* gas-phase ligand exchange Cu(dmap)2 + SiH3N(CH3)2 → Cu(N(CH3)2)(dmap) + SiH3OCH(CH2N(CH3)2)(CH3), dmap: 1-dimethylamino-2-propoxide: ωB97X-D3(BJ) distance between the newly bonded Cu and N atoms in the first product 1.81 angstrom, Cu–N Mayer bond order in the first product (new bond) 1.04, Hirshfeld partial charge on the Cu atom of the first product 0.49 e, distance between the newly bonded Si and O atoms in the second product 1.66 angstrom, Mayer bond order of the second product's new silicon–oxygen bond 1.21, Hirshfeld (stockholder) charge on the second product's Si atom 0.32 e
* amorphous gallium zinc oxide with an atomic Ga:Zn ratio of 5:1, O atom (bonded to 2 Ga and 1 Zn; 3.94 Å from the defect) at interstitial H (charge -1; as H on metal; nearest metals Ga at 1.6 Å, Zn at 1.9 Å, Ga at 3.0 Å, Ga at 3.2 Å and Ga at 3.2 Å): LAK on r2SCAN geometries (remark: such values missed their lab check; a learned potential made the glass; usually not the lowest form at this charge) C_Q(¹⁷O) -2.67 MHz
* HfO2 (Pca2₁) doped with Ti at 6.25% of the cation sublattice, (001) film with ε_xx = ε_yy = 0% in the film plane, one Hf30Ti2O64 SQS supercell, all polar units switched together via the tetragonal phase: DFT-PBEsol (remark: not checked against measurements) polarization switching barrier 66.6 meV per formula unit, energy of the switched state relative to the initial state, with the dopant sites unchanged 1.9 meV per formula unit, ½ΔP on switching, c-axis component 54.6 μC/cm²
* bare Ta(110), C atom (in C6H18N3Si; bonded to 3 H and N; 5.1 Å above the adsorbate-free surface's top heavy atom; one of 5 alike) of reacted SiH(NMe2)3 (split into C6H18N3Si (on Ta) and H (on Ta)), coverage 0.81 per nm²: r2SCAN ΔSCF on r2SCAN+rVV10 geometries (remark: its lab check passed, but had no case like this; other products may be lower; the hole is probably overscreened in this small cell; a charge-transfer final state, so the main line may lie higher) BE(C 1s) relative to the Fermi edge with single-line experimental calibration 286.27 eV
* V_O in a-In-Sn-Zn-O (In:Sn:Zn = 1:1:1): HISS (remark: a learned potential made the glass; leaves out levels buried in the valence band; some of its traps are shallow in r2SCAN, and may ionise in a larger cell) inter-site standard deviation of the occupied defect-state Kohn-Sham eigenvalue, charge 0 0.40 eV
* otherwise clean GaN(10-10), reaction GaCl3(g) + NH2* → NH(GaCl2)* + HCl(g) (exchange with a surface group; the two bonds swap partners) at a surface Ga atom, a neighbouring N bears H, 1.32 nm² cell: rev-vdW-DF2//r2SCAN+rVV10 (remark: not checked against measurements; other bonds change too) reaction energy from separated reactants to separated products -0.75 eV
* zinc blende Al0.67Sc0.33N with Zn on 8.33% of the cation sites and Si on 8.33% of the cation sites, stress-free, one quasi-random Al24Sc16Si4Zn4N48 cell: r2SCAN+rVV10 (remark: not checked against measurements) unit-cell dimension a 4.528 angstrom
* molybdenum (Im-3m), O_i–O_i defect pair, supercell: 108 sites, separation: 2.45 Å, shared host neighbors: none, Mo neighbors of each O: 4: DFT-r2SCAN (remark: not checked against measurements; the interaction reaches far, so further shells and periodic images may matter) binding energy E_b (positive values indicate an attractive interaction) 0.896 eV
* amorphous InGaZnO4, reaction Ga-O + HCl → Ga-Cl + H-O of one molecule with one Ga-O bond, at one 1.92 Å bond picked as typical, with the attacked Ga bonded to 5 O, and the leaving O to 1 Ga, 2 Zn and 1 In at angles of 102°, 105° and 109° to the bond: r2SCAN+rVV10 (remark: a learned potential made the glass) calculated gamma-point energy gap of the simulation cell before exposure to the molecule 1.32 eV
* bare monoclinic-phase HfO2 (-111) substrate, surface Hf atom (bonded to 6 O, and to Cl of the adsorbate; 1.3 Å below the adsorbate-free surface's top heavy atom; one of 3 alike) beside the adsorbed product of the step SiCl4 → SiCl3* + Cl*, at a coverage of 0.76/nm²: HSE06 ΔSCF on r2SCAN+rVV10 geometries (remark: its lab check passed, but had no case like this; the product may have lower forms; less sure for a transition metal in a compound) ΔE_B(Hf 4f7/2) relative to the substrate line 0.09 eV
* Ge(100)-(2×1), with one F on each dimer atom, etch step (*Ge)2GeF2 + Br(g) → (*Ge)GeBrF2 + *Ge• (Br• breaking the Ge-Ge back bond; once the site has reacted with 1 F2), 1.28 nm² cell: r2SCAN+rVV10 (remark: a structure isn't fully relaxed; its electronic state is in doubt) d(Ge–Br) of the new bond in the product 2.27 angstrom
* a-SiO2 surface at a coverage of 4.1 OH/nm², band of the twist of CH2 bonded to two C (mixed with the twist of CH2 bonded to C and N; the higher in wavenumber of 2 such; one mode per cell) at the reacting site after the step O-H* + SiMe3(NC4H8) → O-SiMe2(NC4H8)* + CH4, 1.5 nm² per periodic cell: r2SCAN+rVV10 (remark: such values missed their lab check in r2SCAN+rVV10; one small patch, and a learned potential made the glass; the product may have lower forms) harm. freq. 1197 cm^-1
* surface reaction SiClN(C(CH3)(NCH3))(CH3)(ads) → SiN(C(CH3)(NCH3))(CH3)(ads) + Cl(ads) on CoSi2(110) (Co/Si termination): rev-vdW-DF2 (remark: this method missed its lab check; the saddle is mainly another motion than the bond's breaking) intrinsic activation energy of the surface step, from the adsorbed reactant 0.92 eV
* gas-phase abstraction Rh(MeCp)(chd) + F → Rh(cyclo[CH2CHCHCHCHCH])(MeCp) + HF, chd: 1,3-cyclohexadiene: ωB97X-D3(BJ) internuclear separation of the reacting C–H bond in the first reactant 1.11 angstrom, Mayer bond order of the reacting C-H bond in the first reactant 0.94, net charge on the Rh atom in reactant 1 by Hirshfeld partitioning 0.33 e, Hirshfeld (stockholder) charge on the carbon atom at the site of reaction in the first reactant -0.08 e
* atomic P adsorbate on the Sc-terminated ScSi (010) facet, a, b, c with c < a < b, 1.7 atoms of P per nm², most favourable site: rev-vdW-DF2 (remark: this method missed its lab check on pure metals) energy of adsorption per phosphorus atom from PH3 gas with 3/2 H2 gas given off (negative for an exothermic process) -1.97 eV
* tantalum(III) nitride (P-62m), cobalt impurity atoms dissolved, rich limits from the elemental reference phases or the onset of spontaneous vacancy formation, neglecting secondary compound phases: RPBE on r2SCAN geometries (remark: the same calculation in r2SCAN missed its lab check; may not be converged with the cell's size; this route is in doubt) activation energy for Ta-vacancy-mediated diffusion at equilibrium under Ta-rich conditions, referenced to the most stable site 5.47 eV, Q (V_Ta mechanism, equilibrium, N-rich, from the most stable site) 3.50 eV
* adsorbed Sb monomer at a type-B step (triangular microfacet) on Ag(111): RPBE (remark: the same calculation in r2SCAN+rVV10 missed its lab check on barriers) terrace hopping barrier, upper terrace 0.034 eV, hop barrier for an adatom attached at the step's foot, moving along the step 0.354 eV, downhill hopping barrier across the step, from the upper edge 0.571 eV, saddle-point energy for hopping down the step relative to the terrace-diffusion saddle point 0.537 eV, exchange barrier for interlayer transport down the step, measured from the upper-edge site 0.042 eV, Ehrlich-Schwoebel (ES) barrier, exchange mechanism, as descent saddle minus terrace saddle 0.008 eV
* polar orthorhombic (Pca21) Hf0.5Zr0.5O2 with Mg on 3.12% of the cation sites, compensating vacancies on 1.56% of the O sites and uncompensated vacancies on 1.56% of the O sites, stress-free, one quasi-random Zr16Hf15MgO62 cell, uniform polarization reversal with the polar and spacer layers swapping roles: r2SCAN+rVV10 (remark: not checked against measurements) polarization switching barrier 54.3 meV per formula unit, energy of the switched state relative to the initial state, with the dopant sites unchanged 22.2 meV per formula unit, ½ΔP on switching, c-axis component 49.4 μC/cm²
* the reaction CH3OH* → CH3* + OH* on Ru(0001) precovered with 1.3 cod per nm², 1.59 nm² cell, cod: 1,5-cyclooctadiene: optB88-vdW//rev-vdW-DF2 (remark: the same calculation in rev-vdW-DF2 missed its lab check on clean surfaces' barriers; the clean surface's cell may differ in width) transition-state destabilisation relative to the clean surface, both energies referenced to the gas (positive = less stable) 0.04 eV
* SiH4 on silicon-terminated tetragonal MoSi2(112) with a pre-existing C6H6 coverage of 1.8 per nm², slab cell with a surface area of 1.65 nm²: optB88-vdW//rev-vdW-DF2 (remark: the same calculation in rev-vdW-DF2 missed its lab check on clean surfaces) adsorption energy E_ads (negative = bound) -0.39 eV
* aqueous conversion of Si(NH2)3(NHSiF3) and H3PO4 into Si(NH2)4 and SiF3(OP(O)(OH)2), solutes in molecular (undissociated) form, 1 M in pure water, implicit solvation only: LC-ωPBE-D3(BJ)/SMD//B3LYP-D4 (remark: checked against only a few measurements) Gibbs free energy of reaction at 25 °C 9.0 kJ/mol
* complex of hydrogen with silicon-site phosphorus close to where HfO2 meets (001)-oriented Si, 3.1 Å below the upper HfO2/Si(001) interface (interface 1), in the Si: DFT-r2SCAN (remark: one site in one model; its depth differs with its charge; not checked against measurements) E_b (positive if bound) vs. H_i at a depth of 7.9 Å in Si, at E_F = E_v(Si) 1.78 eV, binding energy relative to interstitial H at a depth of 7.9 Å in the Si (positive if bound) with the Fermi level at Si midgap 1.78 eV, binding energy E_B in the n-type limit (E_F at the Si CBM, reference: H interstitial 7.9 Å into the Si, positive means bound) 1.41 eV
* bare Re(0001), ordered monolayer of the thiol C10H5F17S (R-SH → RS* + ½ H2, R = 1H,1H,2H,2H-perfluorodecyl), 2.54 molecules per nm², 1 per cell: BEEF-vdW on rev-vdW-DF2 geometries (remark: not checked against measurements) ΔE_rxn per molecule (vs uncoated surface + gas, negative if favourable) -2.30 eV, work function Φ of the uncoated substrate 5.22 eV
* β-gallia, Li_Ga, charge -2, at a 6-fold site of Ga, Cs symmetry, atom: the defect's Li, with 6 O as neighbours: RPBE at r2SCAN's lattice Einstein frequency along the stiffest axis (all other atoms fixed) 450 cm^-1
* θ-Al2O3 (C2/m), N on O's site, on the O site with 3 Al neighbours at a mean 1.79 Å, net spin 0 μB at charge +1 and 1 μB at charge 0: DD-r2SCAN (remark: a lower electronic state was found; such barriers missed their lab check, and real ones can be far lower) classical thermal barrier for hole capture from the 1D configuration-coordinate model, starting charge state 0 0.01 eV
* (110) ZnF2 surface, ligand transfer F* + HCOOH → HCOO* + HF, which hands HCOO to a top Zn atom (originally bonded to 5 F), 1.65 nm² slab cell: ωB97M-V//r2SCAN+rVV10 (remark: r2SCAN+rVV10 missed its lab check on barriers; the product has a lower form) overall energy barrier, desorption included (largest energy rise from any state to any later state) 1.18 eV
* wurtzite aluminium nitride, Ga_Al-Zn_Al complex, charge 0, spin 1/2, about Cs symmetry, nucleus: Al with 4 N at 1.87 to 1.90 Å, 1.9 Å from the atom with the most spin, mean of 2 alike: PBEsol on HSE06 geometries (remark: the isotropic part lacks core polarization) isotropic component of the aluminum-27 hyperfine interaction -15.4 MHz, ²⁷Al anisotropic hyperfine constant b (A∥ = a + 2b) 0.66 MHz
* amorphous Ta2O5 with 4.7 OH per nm², N atom (in C8H24N4Ta; bonded to 2 C and Ta; accepting an H bond from O; one of 4 alike) of the adsorbed product of the step O-H* + Ta(NMe2)5 → O-Ta(NMe2)4* + HNMe2, coverage 0.79 per nm²: HSE06 ΔSCF on r2SCAN+rVV10 geometries (remark: its lab check passed, but had no case like this; one small patch, and a learned potential made the glass; the surface is metastable, as it has a lower form; the product may have lower forms) E_B(N 1s) (adsorbate-free surface E_vac = 0, calibrated to one experimental line) 402.35 eV
* oxygen-assisted abstraction Ir(CH2CHCH2)3* + O* → Ir(CH2CHCH2)2(CH2CCH2)* + OH* on Ir(111) precovered with 5.0 O per nm², slab cell with a surface area of 1.61 nm²: r2SCAN+rVV10//rev-vdW-DF2 (remark: the same calculation in rev-vdW-DF2 missed its lab check on clean surfaces' barriers; the clean surface's cell may differ in width) transition-state destabilisation relative to the clean surface, both energies referenced to the gas (positive = less stable) -0.04 eV
* gas-phase silylation reaction IrCl(CO)3 + Si2Cl6 → Ir(SiCl3)(CO)3 + SiCl4: CCSD(T)//ωB97X-D3(BJ) (remark: not checked against measurements) ΔH_rxn at 298 K -75.1 kJ/mol
* C-on-Si substitution near the SiO2/4H-SiC interface in polar-face model 3, 1.7 Å from the Si-face 4H-SiC (0001) interface (interface 1) into the amorphous SiO2, bonded to 4 O: DFT-HSE06 (remark: one site in one model; one charge is only metastable; this method missed its lab check) position of the 0/-1 charge transition level relative to the valence-band maximum of 4H-SiC 4.34 eV, ε(0/-1) relative to the conduction band minimum of 4H-SiC, measured downward -1.21 eV, 0/-1 trap level above the valence band edge of amorphous SiO2 6.92 eV, E_C − E_t (0/-1, a-SiO2) 0.56 eV, position of the 0/-2 charge transition level relative to the valence-band maximum of 4H-SiC 3.33 eV, ε(0/-2) relative to the conduction band minimum of 4H-SiC, measured downward -0.19 eV
* oxidation of the Al–P bond in the AlP cluster model Al(OH)2(H2O)-PH2 by H2O2 in aqueous solution, alternative path (not the lowest found) via multi-step oxidation, 3 extra explicit waters, 1 M etchant: r2SCAN-D4/SMD//B3LYP-D4 (remark: this method missed its lab check; the metal has fewer neighbors than in many solids, so may react far more easily than its film; the metal may hold too few waters; ωB97M-V's barriers on metals are below measured ones) Gibbs free energy of activation ΔG‡ at 25 °C for the greatest climb from the reactants or any previously reached minimum 42.7 kJ/mol